First-principles data

Calculations on β-BeO (uniaxial strain ∥ [100]: -2%) with GLLB-SC yield a conduction-band effective mass of 0.60 mₑ.
With DFT-r2SCAN, we obtain for tetragonal ScPb2TaO6 (space group P4/mmm) (at p = 8 GPa) (remark: doubtful) a conduction-band effective mass of 0.46 mₑ.
With mTASK, we obtain for rhombohedral Al7As4Sb3 (space group R3) (uniaxial ε_[0001] = +2.4%, ε⊥ = 0) a conduction-band effective mass of 0.32 mₑ.
Calculations on C4H5IN2O (space group P-1) (-4.5% biaxial strain in the (010) plane, other dimensions held) with rVV10 (remark: doubtful) yield a conduction-band effective mass of 1.27 mₑ.
Calculations on cassiterite (SnO2) (ε_biax = -1.5% in the (100) plane) with DFT-PBEsol yield a conduction-band effective mass of 0.20 mₑ. Experiment gives unstrained SnO2 (P42/mnm) an electron mass of 0.3 m_e (density-of-states).
With DFT-r2SCAN, we obtain for hexagonal BaAl2Ga2O7 (space group P6_3/m) (at p = 4.5 GPa) a conduction-band effective mass of 0.39 mₑ.
Calculations on triclinic Mg4Sn3GeAs8 (space group P1) (uniaxial strain ∥ [001]: +2%) with DFT-r2SCAN yield a conduction-band effective mass of 0.10 mₑ.
Calculations on ScSb3S3Te3 (space group Pm) with rMS-RPBEl (remark: doubtful) yield a conduction-band effective mass of 0.47 mₑ.
Calculations on monoclinic PbTiAs2O8 (space group C2/m) (ε_biax = +1.5% in the (010) plane) with DFT-PBEsol yield a conduction-band effective mass of 1.12 mₑ.
Calculations on trigonal GaAl5P5As (space group P3m1) (ε_biax = -3.6% in the (0001) plane) with DFT-r2SCAN yield a conduction-band effective mass of 0.32 mₑ.
Calculations on tetragonal Mg2SnTe4 (space group I-42m) with GLLB-SC yield a conduction-band effective mass of 0.55 mₑ.
Calculations on PbTiP2O8 (space group C2/m) (on the lattice of CaTiP2O8) with DFT-r2SCAN (remark: doubtful) yield a conduction-band effective mass of 2.14 mₑ.
With DFT-HSE06, we obtain for CsK2AsO4 (space group I-42m) (+0.5% uniaxial strain along [110]) a conduction-band effective mass of 0.43 mₑ.
Calculations on SnGe3O6 (space group R3) with SCAN yield a conduction-band effective mass of 1.33 mₑ.
Calculations on triclinic Cu2HgSiS2TeSe (space group P1) (ε_biax = -1.5% in the (001) plane) with optPBE-vdW yield a conduction-band effective mass of 0.09 mₑ.
With MVS, we obtain for tetragonal K2HgSiTe4 (space group I-42m) (uniaxial ε_[001] = +1.5%, ε⊥ = 0) a conduction-band effective mass of 0.39 mₑ.
With DFT-PBEsol, we obtain for tetragonal Sr2CoH5 (space group I4mm) (remark: doubtful) a conduction-band effective mass of 0.93 mₑ.
Calculations on cubic NaBaHgBi (space group F-43m) with MS2 (remark: doubtful) yield a conduction-band effective mass of 0.16 mₑ.
With TASK, we obtain for cubic ZnGa2S4 (space group Fd-3m) a conduction-band effective mass of 0.40 mₑ.
With DFT-r2SCAN, we obtain for tetragonal Pb2Mg2SSe3 (space group P4mm) (ε_biax = +1.5% in the (110) plane) a conduction-band effective mass of 0.43 mₑ.
Calculations on C3H5N9 (space group P-1) (+1% biaxial strain in the (001) plane) with DFT-r2SCAN yield a conduction-band effective mass of 2.41 mₑ.
Calculations on orthorhombic FeSi2 (ε_biax = -1.5% in the (100) plane) with TASK yield a conduction-band effective mass of 6.27 mₑ.
With rVV10, we obtain for orthorhombic C2N2Se3 (space group Pnma) (at p = 3 GPa) a conduction-band effective mass of 0.60 mₑ.
Calculations on cubic Sr4Ga6O12S (space group I-43m) (ε_biax = +0.75% in the (001) plane) with DFT-r2SCAN yield a conduction-band effective mass of 0.41 mₑ.
With rVV10, we obtain for C38H52N2Se2 (space group P-1) a conduction-band effective mass of 1.67 mₑ.
With DFT-PBEsol, we obtain for orthorhombic BeHgZn3Se5 (space group Imm2) a conduction-band effective mass of 0.09 mₑ.
Calculations on orthorhombic C10H10Ru (space group Pnma) ([100], [001] shear strain component = +3%) with TASK yield a conduction-band effective mass of 2.07 mₑ.
With DFT-r2SCAN, we obtain for AlGa3PAs2Sb (space group P1) (remark: doubtful) a conduction-band effective mass of 0.16 mₑ.
With DFT-PBEsol, we obtain for rhombohedral SbGaCl6 (space group R-3) a conduction-band effective mass of 0.96 mₑ.
With PBEsol+D3, we obtain for tetragonal LiZn2GaS4 (space group I-42m) a conduction-band effective mass of 0.22 mₑ.
With r2SCAN+rVV10, we obtain for Cd2ZnC10N4O8H14Cl4 (space group P-1) (remark: doubtful) a conduction-band effective mass of 6.22 mₑ.
Calculations on Sn2H2Cl4 (space group P21/c) with TM (remark: doubtful) yield a conduction-band effective mass of 1.51 mₑ.